First-principles data

| Compound | Space group | Case | Method | Remark | Result |
|---|---|---|---|---|---|
| bare Rh(111) | - | band of the antisymmetric Mo-O stretch of O bonded to Mo and Rh (one mode per cell) at the reacting site before the step MoO2Cl* → MoO2* + Cl* (earlier: MoO2Cl2 dissociates at its bond to Cl), 1.0 nm² cell | r2SCAN+rVV10 | such values missed their lab check in r2SCAN+rVV10 | vibrational frequency in the harmonic approximation 793 cm-1 |
| gaseous MoH(Si(OSiH3)3)(CO)5 | - | - | ωB97X-D3(BJ) | - | electric dipole magnitude 0.71 D |
| baddeleyite-type HfO2 | - | pair made of F replacing O and Lu replacing Hf (F_O–Lu_Hf), lowest-energy structure taken separately for each charge | HSE06 | not checked against measurements | algebraically smallest eigenvalue of P_ij, the elastic dipole tensor, in the 0 charge state (positive if the crystal expands) 3.7 eV; middle principal value of the elastic dipole tensor P_ij at q = 0 (positive = expands the crystal) 6.3 eV; elastic dipole tensor, max. principal value (q = 0, > 0 for expansion) 9.6 eV |
| gas-phase reaction Ta(N(CH3)2)5 + H2O2 → Ta(N(CH3)2)4(OOH) + HN(CH3)2 | - | - | ωB97M-V//ωB97X-D3(BJ) | - | ratio of the Eckart tunneling-corrected to the uncorrected rate constant for the highest TS at 100 °C 1; ratio of the Eckart tunneling-corrected to the uncorrected rate constant for the highest TS at 200 °C 1; ratio of the Eckart tunneling-corrected to the uncorrected rate constant for the highest TS at 300 °C 1; ratio of the Eckart tunneling-corrected to the uncorrected rate constant for the highest TS at 400 °C 1 |
| amorphous In-Ga-Zn oxide (In:Ga:Zn = 1:2:1) | - | O atom (bonded to 1 In, 1 Ga and 1 Zn at 1.84 to 2.06 Å), defect-free, quenched sample 8 | LAK on r2SCAN geometries | such values missed their lab check; a learned potential made the glass | electric quadrupole coupling constant C_Q of the O-17 nucleus 4.77 MHz |
| amorphous Al2O3 with 2.7 oxygen atoms per nm² of its clean surface exchanged for bromine at 2 Br per O | - | A = 1.11 nm² per surface cell | HSE06//r2SCAN+rVV10 | a rebuilt layer, which a real surface needn't reach; one patch of a glass that a learned potential made | valence-band maximum (VBM) of the upper half-slab on the absolute vacuum scale -7.79 eV; lowest unoccupied state in the upper half of the slab, referenced to the vacuum level -3.28 eV |
| Si2N2O | Cmc21 | B on Si's site next to O on N's site, charge 0, C1 symmetry, atom: the defect's B, with 1 O and 2 N as neighbours | r2SCAN | - | highest single-atom vibrational wavenumber with all other atoms frozen 1024 cm-1; single-atom vibrational frequency along the axis of intermediate stiffness with all other atoms frozen 923 cm-1; lowest principal Einstein frequency of the atom with the rest of the lattice held fixed 600 cm-1 |
| otherwise H-covered Si(110) | - | band of the Ge-H stretch of GeH2 bonded to Ge and Si (2 modes per cell) at the reacting site after the step Ge2H6(g) → Ge2H5* + H* (at two bonded surface atoms (bare Si and bare Si)), 1.3 nm² cell | r2SCAN+rVV10 | the product may have lower forms | harmonic band position averaged over modes with intensities as weights 2117 cm-1; Morse-corrected vibrational frequency 2039 cm-1; harmonic freq. (deuterated, H → D) 1506 cm-1 |
| reaction Ta(Cp)* → Ta* + (Cp)* on Si-terminated TaSi2(10-12) precovered with 15.7 Si per nm² | - | lateral cell area: 1.53 nm² | rev-vdW-DF2 | this method puts whole depositions too far uphill; the surface itself rearranges; the layer rearranges into a lower form than its reference; an adsorbed state may be short-lived; the layer has a lower arrangement that the search missed; the layer is metastable | ΔE_rxn (species adsorbed separately) 1.19 eV |
| monoclinic As2Se3 | P21/c | interstitial Cr, in the growth that favours it most, with chemical potentials relative to the elements of -1.8 eV for Cr | r2SCAN+rVV10 with HSE06 band edges | a lower state may be missing; not converged with the cell's size; the defect may not keep this charge in a larger cell; not checked against measurements | E_form at the VBM (q = -4) 9.42 eV |
| amorphous gallium zinc oxide with an atomic Ga:Zn ratio of 5:1 | - | Zn atom (bonded to 4 O; 2.41 Å from the defect) at interstitial H (charge -1; as a hydroxyl; nearest metals Ga at 2.3 Å, Zn at 2.4 Å, Ga at 2.6 Å, Ga at 3.1 Å and Zn at 3.2 Å) | r2SCAN | not checked against measurements; a learned potential made the glass; metals trap two of the electrons; without the cell's charged background, about 0.2 eV higher per unit of positive charge; with the core hole its sign may differ | initial-state Zn 1s core-level binding energy shift relative to the Zn average in the defect-free film 0.30 eV; initial-state Zn 1s core-level binding energy shift relative to the same atom in the defect-free structure -0.10 eV |
| rhombohedral Bi2Se3 | R-3m, no. 166 | Nb replacing Bi (Nb_Bi), optimal growth conditions for doping, Nb at -1.57 eV and Bi at 0 eV on a chemical-potential scale where the pure elements are 0 | r2SCAN+rVV10 with HSE06 band edges | not checked against measurements | E_form at the VBM (q = +2) -0.22 eV; E_form at the VBM (q = +1) 0.45 eV; defect formation energy at mid-gap 0.59 eV |
| monoclinic Hf0.5Zr0.5O2, space group P21/c, with La on 9.38% and V on 9.38% of cation sites | - | 0 GPa, Hf13Zr13La3V3O64 quasirandom supercell, single configuration | r2SCAN+rVV10 | - | ECN of V 4.4; average first-shell bond length of V 1.808 Å; ECN of O 3.0; average first-shell bond length of O 2.084 Å |
| wurtzite AlN with 8.33% Zn and 8.33% Zr on the cation sublattice | - | (0001) film with ε_xx = ε_yy = +2% in the film plane, one Al40Zn4Zr4N48 SQS supercell, all dipoles reversed together via the layered hexagonal structure | LDA | the same calculation in r2SCAN+rVV10 missed its lab check; real films switch at far lower fields | E_c (intrinsic, max. path slope, forward) 20.4 MV/cm; backward-switching intrinsic E_c, from the steepest gradient of the energy–polarization path 20.8 MV/cm |
| bare iridium (111) substrate | - | band of the umbrella of CH3 bonded to Si (2 modes per cell) at the reacting site after the step SiMe3* → SiMe2* + Me* (earlier: SiMe3(NMe2) dissociates at its bond to NMe2), A_cell = 1.0 nm² | PBEsol | not checked against measurements; the product may have lower forms | IR intensity per cell from the dynamic dipole normal to the surface 8.3 km/mol |
| HfSiO4 | I41/amd | interstitial Fe, in the lowest form on its migration path | HSE06 | the supercell may bias an open shell's anisotropy; not checked against measurements | lowest principal elastic dipole moment at charge +3 and E_F = E_v (positive sign: defect expands the lattice) 13.5 eV; P_2 (principal elastic dipole components ordered P_1 ≤ P_2 ≤ P_3, positive = expansive), q = +3, E_F = E_VBM 13.6 eV; largest eigenvalue of the defect force-dipole tensor at charge +3, with the Fermi level at the valence band edge (positive when the defect expands the lattice) 24.2 eV |